DFT results

1. one C dopant at a first-layer Mo lattice site of the Mo(111) slab, optimized geometry has C off its nominal site: RPBE on rescaled rev-vdW-DF2 geometries (remark: the same calculation in rev-vdW-DF2 missed its lab check on pure metals) ΔE_sub for C replacing Mo, with μ(C) = E(CH4, gas) − 2 E(H2, gas) and μ(Mo) = E(solid Mo) per atom 1.91 eV, segregation energy relative to the equivalent site 5.2 Å below the surface (negative if this site is favored) -2.21 eV
2. δ-Ni2Si(100) slab in which one Ni atom 0.7 Å below the Ni-terminated surface is replaced by Ga, c > a > b cell setting, Ga does not stay on the site when relaxed: RPBE on rescaled rev-vdW-DF2 geometries (remark: the same calculation in rev-vdW-DF2 missed its lab check on pure metals; the clean slab may be magnetic) substitution energy of Ga for Ni (Ga referenced to gas-phase GaH3 minus 3/2 H2, Ni to ferromagnetic bulk Ni) -1.13 eV
3. As substituting for one Al atom in the top layer of Al/Sc-terminated Al3Sc(111): BEEF-vdW on rescaled rev-vdW-DF2 geometries (remark: the same calculation in rev-vdW-DF2 missed its lab check on pure metals; run without spin, though it may be magnetic) energy change on replacing one aluminum atom with arsenic drawn from gaseous AsH3 less 3/2 H2, the removed atom going to solid aluminum -1.61 eV, segregation energy relative to the equivalent site 4.9 Å below the surface (negative if this site is favored) -0.99 eV
4. Pt in place of one W atom 3.1 Å below the W(100) surface: rev-vdW-DF2 (remark: this method missed its lab check on pure metals) formation energy of substitutional Pt on the W site (referenced to the elemental solids) 1.04 eV, segregation energy relative to the equivalent site 4.6 Å below the surface (negative if this site is favored) 0.30 eV
5. Ru in place of one N atom 4.3 Å below the TiN(100) surface: BEEF-vdW on rescaled rev-vdW-DF2 geometries (remark: the same calculation in rev-vdW-DF2 missed its lab check on pure metals) substitution energy (Ru taken from solid Ru, N returned to gaseous NH3 minus 3/2 H2) 7.15 eV
6. Rh_Ti in a-Ti42Si8N50, avg. over sites: RPBE on r²SCAN geometries (remark: not checked against measurements; a learned potential made the glass) substitution energy with bulk Rh and bulk Ti as reference states 2.40 eV
7. Si-terminated IrSi(011) with one Ir atom 0.8 Å below the surface replaced by Ta, indexed with b < a < c: RPBE on rescaled rev-vdW-DF2 geometries (remark: the same calculation in rev-vdW-DF2 missed its lab check on pure metals) formation energy of substitutional Ta on the Ir site (referenced to the elemental solids) 1.08 eV, segregation energy relative to the equivalent site 3.5 Å below the surface (negative if this site is favored) 0.32 eV
8. I in place of one Ru atom 4.3 Å below the Al-terminated RuAl(100) surface: RPBE on rescaled rev-vdW-DF2 geometries (remark: the same calculation in rev-vdW-DF2 missed its lab check on pure metals) substitution energy of I for Ru (I referenced to gas-phase HI minus ½ H2, Ru to solid Ru) 4.37 eV
9. Mo in place of one Nb atom in the top plane of the Nb(110) surface: r²SCAN+rVV10 on rescaled rev-vdW-DF2 geometries (remark: the same calculation in rev-vdW-DF2 missed its lab check on pure metals) formation energy of substitutional Mo on the Nb site (referenced to the elemental solids) 0.14 eV, segregation energy relative to the equivalent site 4.6 Å below the surface (negative if this site is favored) 0.42 eV
10. Ag_Mo defect 5.0 Å beneath the Si-terminated surface of tetragonal MoSi2(112): rev-vdW-DF2 (remark: this method missed its lab check on pure metals) formation energy of substitutional Ag on the Mo site (referenced to the elemental solids) 3.59 eV
11. Cl in place of one Si atom 4.4 Å below the Si-terminated C54-TiSi2(111) surface, axes a < b < c: r²SCAN+rVV10 on rescaled rev-vdW-DF2 geometries (remark: the same calculation in rev-vdW-DF2 missed its lab check on pure metals; the clean surface is partly reconstructed) substitution energy of Cl for Si (Cl referenced to gas-phase HCl minus ½ H2, Si to solid Si) 2.17 eV
12. substitutional Cl at the Ni site 0.5 Å below the Ni/Si-terminated NiSi(111) surface, c > a > b cell setting, Cl does not stay on the site when relaxed: r²SCAN+rVV10 on rescaled rev-vdW-DF2 geometries (remark: the same calculation in rev-vdW-DF2 missed its lab check on pure metals; metastable, as the impurity lies lower away from the site) formation energy of substitutional Cl on the Ni site, with μ_Cl from gas-phase HCl − ½ H2 and μ_Ni from ferromagnetic bulk Ni 0.57 eV
13. Ag substituting for one Al atom at a depth of 2.3 Å in Al-terminated θ-CuAl2(001): r²SCAN+rVV10 on rescaled rev-vdW-DF2 geometries (remark: the same calculation in rev-vdW-DF2 missed its lab check on pure metals) formation energy of substitutional Ag on the Al site (referenced to the elemental solids) 0.57 eV, segregation energy relative to the equivalent site 4.7 Å below the surface (negative if this site is favored) 0.05 eV
14. single Mo_Al defect 4.0 Å beneath the Al-terminated Al3Ta(110) surface: RPBE on rescaled rev-vdW-DF2 geometries (remark: the same calculation in rev-vdW-DF2 missed its lab check on pure metals) formation energy of substitutional Mo on the Al site (referenced to the elemental solids) 1.31 eV
15. Br_Cu in Cu(110) (site depth 2.5 Å): BEEF-vdW on rescaled rev-vdW-DF2 geometries (remark: the same calculation in rev-vdW-DF2 missed its lab check on pure metals) substitution energy of Br for Cu (Br referenced to gas-phase HBr minus ½ H2, Cu to solid Cu) 2.17 eV, segregation energy relative to the equivalent site 3.7 Å below the surface (negative if this site is favored) -0.09 eV
16. Si-terminated NiSi2(111) with one Si atom in the surface plane replaced by Ga: r²SCAN+rVV10 on rescaled rev-vdW-DF2 geometries (remark: the same calculation in rev-vdW-DF2 missed its lab check on pure metals) energy change on replacing one silicon atom with gallium drawn from gaseous GaH3 less 3/2 H2, the removed atom going to solid silicon -1.79 eV, segregation energy relative to the equivalent site 4.6 Å below the surface (negative if this site is favored) 0.07 eV
17. one phosphorus atom replacing a host atom 3.4 Å beneath the (100) face of ferromagnetic nickel: r²SCAN+rVV10 on rescaled rev-vdW-DF2 geometries (remark: the same calculation in rev-vdW-DF2 missed its lab check on pure metals) substitution energy of P for Ni (P referenced to gas-phase PH3 minus 3/2 H2, Ni to ferromagnetic bulk Ni) -1.07 eV, segregation energy relative to the equivalent site 5.2 Å below the surface (negative if this site is favored) 0.05 eV
18. Mg in place of one Al atom 2.7 Å below the Al-terminated γ-TiAl(110) surface, indices of the four-atom cell: RPBE on rescaled rev-vdW-DF2 geometries (remark: the same calculation in rev-vdW-DF2 missed its lab check on pure metals) formation energy of substitutional Mg on the Al site (referenced to the elemental solids) 1.27 eV, segregation energy relative to the equivalent site 5.5 Å below the surface (negative if this site is favored) -0.06 eV
19. single C_Al defect 1.1 Å beneath the Al-terminated Al3Ti(110) surface, optimized geometry has C off its nominal site: r²SCAN+rVV10 on rescaled rev-vdW-DF2 geometries (remark: the same calculation in rev-vdW-DF2 missed its lab check on pure metals) ΔE_sub for C replacing Al, with μ(C) = E(CH4, gas) − 2 E(H2, gas) and μ(Al) = E(solid Al) per atom 3.64 eV, segregation energy relative to the equivalent site 4.0 Å below the surface (negative if this site is favored) 0.16 eV
20. Zn in place of one Ir atom 0.7 Å below the stepped Ir(211) surface: r²SCAN+rVV10 on rescaled rev-vdW-DF2 geometries (remark: the same calculation in rev-vdW-DF2 missed its lab check on pure metals) formation energy of substitutional Zn on the Ir site (referenced to the elemental solids) -0.99 eV, segregation energy relative to the equivalent site 4.6 Å below the surface (negative if this site is favored) -0.95 eV
21. Cu on Ta's site in amorphous Ta50C25N25, mean over sites: r2SCAN (remark: not checked against measurements; a learned potential made the glass) substitution energy with bulk Cu and bulk Ta as reference states 1.94 eV
22. substitutional F at a lattice site 0.8 Å below the stepped Ru(10-15) surface, optimized geometry has F off its nominal site: r²SCAN+rVV10 on rescaled rev-vdW-DF2 geometries (remark: the same calculation in rev-vdW-DF2 missed its lab check on pure metals; metastable, as the impurity lies lower away from the site) substitution energy of F for Ru (F referenced to gas-phase HF minus ½ H2, Ru to solid Ru) 1.05 eV, segregation energy relative to the equivalent site 3.9 Å below the surface (negative if this site is favored) -3.34 eV
23. single Ti_Si defect 1.5 Å beneath the Si-terminated CoSi2(111) surface: rev-vdW-DF2 (remark: this method missed its lab check on pure metals; the thin clean slab is slightly more stable with its upper planes slid) formation energy of substitutional Ti on the Si site (referenced to the elemental solids) -0.29 eV, segregation energy relative to the equivalent site 6.1 Å below the surface (negative if this site is favored) -0.05 eV
24. P in place of one Al atom in the top plane of the Al-terminated NiAl(100) surface: BEEF-vdW on rescaled rev-vdW-DF2 geometries (remark: the same calculation in rev-vdW-DF2 missed its lab check on pure metals; the clean slab may be magnetic; metastable, as the impurity lies lower away from the site) energy change on replacing one aluminum atom with phosphorus drawn from gaseous PH3 less 3/2 H2, the removed atom going to solid aluminum -0.22 eV